| Compound | Space group | Theory | Remark | Result |
|---|---|---|---|---|
| Re2Th2Si2C | C2/m | r2SCAN with spin–orbit coupling | The undoped crystal's own electrons and holes change the coefficient by 10 μV/K or more up to 10²¹ per cm³ at 300 K, up to 10²¹ at 600 K and up to 10²¹ at 900 K, and the second set's often at heavier doping and lower temperature too. Those values, of which some even have their sign reversed, hang on the overlap, and on giving electrons and holes the same relaxation time. r2SCAN can close a real gap. HSE06 gives these bands no gap | smallest principal value of intrinsic σ/τ at 300 K 36 ×10¹⁸ per Ω m s; smallest principal value of intrinsic σ/τ at 600 K 40 ×10¹⁸ per Ω m s; smallest principal value of intrinsic σ/τ at 900 K 45 ×10¹⁸ per Ω m s |
| YAsSe | Pnma | r2SCAN with spin–orbit coupling | The undoped crystal's own electrons and holes change the coefficient by 10 μV/K or more up to 10¹⁹ per cm³ at 300 K, up to 10²⁰ at 600 K and up to 10²⁰ at 900 K, and the second set's often at heavier doping and lower temperature too. Those values, of which some even have their sign reversed, hang on the gap, and on giving electrons and holes the same relaxation time. r2SCAN usually makes a gap too narrow. HSE06 gives these bands a gap of 0.10 eV | intrinsic conductivity per unit relaxation time (σ/τ) at T = 300 K 1.6 ×10¹⁸ per Ω m s; intrinsic conductivity per unit relaxation time (σ/τ) at T = 600 K 7.4 ×10¹⁸ per Ω m s; intrinsic conductivity per unit relaxation time (σ/τ) at T = 900 K 16 ×10¹⁸ per Ω m s |
| Al2SrSi2 | P-3m1 | r2SCAN with spin–orbit coupling | The undoped crystal's own electrons and holes change the coefficient by 10 μV/K or more up to 10²⁰ per cm³ at 300 K, up to 10²⁰ at 600 K and up to 10²¹ at 900 K, and the second set's often at heavier doping and lower temperature too. Those values, of which some even have their sign reversed, hang on the overlap, and on giving electrons and holes the same relaxation time. r2SCAN can close a real gap. HSE06 gives these bands no gap | intrinsic σ/τ along the a axis at 300 K 35 ×10¹⁸ per Ω m s; intrinsic σ/τ along the a axis at 600 K 41 ×10¹⁸ per Ω m s; intrinsic σ/τ along the a axis at 900 K 50 ×10¹⁸ per Ω m s; intrinsic electrical conductivity in the c direction divided by the relaxation time at 300 K 10 ×10¹⁸ per Ω m s; intrinsic electrical conductivity in the c direction divided by the relaxation time at 600 K 13 ×10¹⁸ per Ω m s; intrinsic electrical conductivity in the c direction divided by the relaxation time at 900 K 16 ×10¹⁸ per Ω m s |
| Pd2BaS4 | P21/m | r2SCAN with spin–orbit coupling | The undoped crystal's own electrons and holes change the coefficient by 10 μV/K or more up to 10¹⁸ per cm³ at 900 K, and the second set's often at heavier doping and lower temperature too. Those values hang on the gap, and on giving electrons and holes the same relaxation time. r2SCAN usually makes a gap too narrow. HSE06 gives these bands a gap of 1.78 eV | intrinsic σ/τ along the most conductive axis at 600 K 0.00051 ×10¹⁸ per Ω m s; intrinsic σ/τ along the most conductive axis at 900 K 0.026 ×10¹⁸ per Ω m s; intrinsic conductivity per relaxation time σ/τ at 600 K along the second most conductive axis 0.00025 ×10¹⁸ per Ω m s; intrinsic conductivity per relaxation time σ/τ at 900 K along the second most conductive axis 0.013 ×10¹⁸ per Ω m s; smallest principal value of intrinsic σ/τ at 600 K 0.00021 ×10¹⁸ per Ω m s; smallest principal value of intrinsic σ/τ at 900 K 0.011 ×10¹⁸ per Ω m s |
| CdCu2GeTe2S2 | C2 | HSE06 with spin–orbit coupling | - | intrinsic σ/τ along the most conductive axis at 600 K 0.00026 ×10¹⁸ per Ω m s; intrinsic σ/τ along the most conductive axis at 900 K 0.011 ×10¹⁸ per Ω m s; intrinsic conductivity per relaxation time σ/τ at 600 K along the second most conductive axis 0.00024 ×10¹⁸ per Ω m s; intrinsic conductivity per relaxation time σ/τ at 900 K along the second most conductive axis 0.011 ×10¹⁸ per Ω m s; smallest principal value of intrinsic σ/τ at 600 K 0.00020 ×10¹⁸ per Ω m s; smallest principal value of intrinsic σ/τ at 900 K 0.010 ×10¹⁸ per Ω m s |
| SnCdSb2 | I-42d | r2SCAN with spin–orbit coupling | The undoped crystal's own electrons and holes change the coefficient by 10 μV/K or more up to 10¹⁹ per cm³ at 300 K, up to 10¹⁹ at 600 K and up to 10²⁰ at 900 K, and the second set's often at heavier doping and lower temperature too. Those values, of which some even have their sign reversed, hang on the gap, and on giving electrons and holes the same relaxation time. r2SCAN usually makes a gap too narrow | intrinsic σ/τ along the a axis at 300 K 0.35 ×10¹⁸ per Ω m s; intrinsic σ/τ along the a axis at 600 K 1.1 ×10¹⁸ per Ω m s; intrinsic σ/τ along the a axis at 900 K 2.6 ×10¹⁸ per Ω m s; intrinsic electrical conductivity in the c direction divided by the relaxation time at 300 K 0.47 ×10¹⁸ per Ω m s; intrinsic electrical conductivity in the c direction divided by the relaxation time at 600 K 1.3 ×10¹⁸ per Ω m s; intrinsic electrical conductivity in the c direction divided by the relaxation time at 900 K 2.8 ×10¹⁸ per Ω m s |
| ordered CdGe0.5Si0.5As2 | I-4 | HSE06 with spin–orbit coupling | - | intrinsic conductivity per unit relaxation time (σ/τ) at T = 600 K 0.00013 ×10¹⁸ per Ω m s; intrinsic conductivity per unit relaxation time (σ/τ) at T = 900 K 0.0069 ×10¹⁸ per Ω m s |
| TeSe5 | C2 | HSE06 with spin–orbit coupling | - | intrinsic conductivity per unit relaxation time (σ/τ) at T = 900 K 0.0043 ×10¹⁸ per Ω m s |
| Cd2CaP2 | P-3m1 | HSE06 with spin–orbit coupling | - | intrinsic conductivity per unit relaxation time (σ/τ) at T = 900 K 0.00028 ×10¹⁸ per Ω m s |
| CuSnSeF | P4/nmm | HSE06 with spin–orbit coupling | - | intrinsic conductivity per unit relaxation time (σ/τ) at T = 600 K 0.00013 ×10¹⁸ per Ω m s; intrinsic conductivity per unit relaxation time (σ/τ) at T = 900 K 0.012 ×10¹⁸ per Ω m s |
| palladium disulfide | C2/m | r2SCAN with spin–orbit coupling | The undoped crystal's own electrons and holes change the coefficient by 10 μV/K or more up to 10¹⁹ per cm³ at 300 K, up to 10²⁰ at 600 K and up to 10²⁰ at 900 K, and the second set's often at heavier doping and lower temperature too. Those values, of which some even have their sign reversed, hang on the gap, and on giving electrons and holes the same relaxation time. r2SCAN usually makes a gap too narrow. HSE06 gives these bands a gap of 0.84 eV | intrinsic σ/τ along the most conductive axis at 300 K 0.17 ×10¹⁸ per Ω m s; intrinsic σ/τ along the most conductive axis at 600 K 2.6 ×10¹⁸ per Ω m s; intrinsic σ/τ along the most conductive axis at 900 K 8.1 ×10¹⁸ per Ω m s; intrinsic conductivity per relaxation time σ/τ at 300 K along the second most conductive axis 0.14 ×10¹⁸ per Ω m s; intrinsic conductivity per relaxation time σ/τ at 600 K along the second most conductive axis 2.3 ×10¹⁸ per Ω m s; intrinsic conductivity per relaxation time σ/τ at 900 K along the second most conductive axis 7.3 ×10¹⁸ per Ω m s |
| ordered Mg0.5Hg0.5S | R3m | r2SCAN with spin–orbit coupling | The undoped crystal's own electrons and holes change the coefficient by 10 μV/K or more up to 10¹⁸ per cm³ at 900 K, and the second set's often at heavier doping and lower temperature too. Those values hang on the gap, and on giving electrons and holes the same relaxation time. r2SCAN usually makes a gap too narrow. HSE06 gives these bands a gap of 1.68 eV | intrinsic σ/τ along the a axis at 600 K 0.00015 ×10¹⁸ per Ω m s; intrinsic σ/τ along the a axis at 900 K 0.0096 ×10¹⁸ per Ω m s; intrinsic electrical conductivity in the c direction divided by the relaxation time at 600 K 9.1e-05 ×10¹⁸ per Ω m s; intrinsic electrical conductivity in the c direction divided by the relaxation time at 900 K 0.0058 ×10¹⁸ per Ω m s |
| AgRhS2 | R-3m | HSE06 with spin–orbit coupling | - | intrinsic σ/τ along the a axis at 900 K 0.0011 ×10¹⁸ per Ω m s; intrinsic electrical conductivity in the c direction divided by the relaxation time at 900 K 0.0013 ×10¹⁸ per Ω m s |
| Y6NiBr10 | P-1 | HSE06 with spin–orbit coupling | - | intrinsic σ/τ along the most conductive axis at 600 K 0.0025 ×10¹⁸ per Ω m s; intrinsic σ/τ along the most conductive axis at 900 K 0.069 ×10¹⁸ per Ω m s; intrinsic conductivity per relaxation time σ/τ at 600 K along the second most conductive axis 0.0023 ×10¹⁸ per Ω m s; intrinsic conductivity per relaxation time σ/τ at 900 K along the second most conductive axis 0.069 ×10¹⁸ per Ω m s; smallest principal value of intrinsic σ/τ at 600 K 0.0013 ×10¹⁸ per Ω m s; smallest principal value of intrinsic σ/τ at 900 K 0.035 ×10¹⁸ per Ω m s |
| CuPt-ordered In0.5Ga0.5As | - | HSE06 with spin–orbit coupling | - | intrinsic σ/τ along the a axis at 300 K 0.00046 ×10¹⁸ per Ω m s; intrinsic σ/τ along the a axis at 600 K 0.058 ×10¹⁸ per Ω m s; intrinsic σ/τ along the a axis at 900 K 0.37 ×10¹⁸ per Ω m s; intrinsic electrical conductivity in the c direction divided by the relaxation time at 300 K 0.00029 ×10¹⁸ per Ω m s; intrinsic electrical conductivity in the c direction divided by the relaxation time at 600 K 0.038 ×10¹⁸ per Ω m s; intrinsic electrical conductivity in the c direction divided by the relaxation time at 900 K 0.23 ×10¹⁸ per Ω m s |
| BiLuO4 | C2/c | r2SCAN with spin–orbit coupling | The undoped crystal's own electrons and holes change the coefficient by 10 μV/K or more up to 10¹⁹ per cm³ at 900 K, and the second set's often at heavier doping and lower temperature too. Those values, of which some even have their sign reversed, hang on the gap, and on giving electrons and holes the same relaxation time. r2SCAN usually makes a gap too narrow. HSE06 gives these bands a gap of 2.07 eV | intrinsic conductivity per unit relaxation time (σ/τ) at T = 600 K 0.00065 ×10¹⁸ per Ω m s; intrinsic conductivity per unit relaxation time (σ/τ) at T = 900 K 0.030 ×10¹⁸ per Ω m s |